Computed values

Calculations on the reaction Mo(CO)6 → Mo(CO)5* + CO on (101)-oriented α-cristobalite SiO2 with surface Si–H species at an areal density of 4.9 nm⁻² (A = 1.63 nm² per cell) with optB88-vdW//r2SCAN+rVV10 (remark: r2SCAN+rVV10 missed its lab check on barriers; a lower path may exist; the saddle may be that of another motion) yield an activation barrier (from the adsorbed state) of 1.54 eV and a transition-state energy (relative to the separated reactants) of 1.02 eV. With optB88-vdW//r2SCAN+rVV10, we obtain for the reaction C2H3O2* + H2 → AcOH + H* at a full inhibitor layer of acetic acid (bound by AcOH → C2H3O2* + ½ H2; 5.6 per nm²) on bare TiN(100) (1.78 nm² cell) (remark: r2SCAN+rVV10 missed its lab check on layers' densities and losses; a lower path may exist; the saddle may be that of another motion; the top comes before the co-reactant splits) an activation barrier (from the adsorbed state) of 1.23 eV and a transition-state energy (relative to the separated reactants) of 1.10 eV. With RPBE//r2SCAN+rVV10, we obtain for the reaction Ir(acac)3 → Ir(acac)2* + acac* (Ir(acac)3 = tris(acetylacetonato)iridium) on bare (0001) face of ruthenium (A = 1.57 nm² per cell) (remark: r2SCAN+rVV10 missed its lab check on barriers; crowded by its periodic images; the adsorbed molecule has a nearly broken bond) an activation barrier (from the adsorbed state) of 1.29 eV. Calculations on the reaction O-H* + MoCp2H2 → O-MoH2(C5H5)* + CpH (MoCp2H2 = bis(cyclopentadienyl)dihydridomolybdenum) on a-HfO2 with an OH site density of 6.7 sites/nm² (A = 1.19 nm² per cell) with r2SCAN+rVV10 (remark: this method missed its lab check on barriers; one patch of a glass that a learned potential made) yield an activation barrier (from the adsorbed state) of 2.07 eV and a transition-state energy (relative to the separated reactants) of 0.72 eV.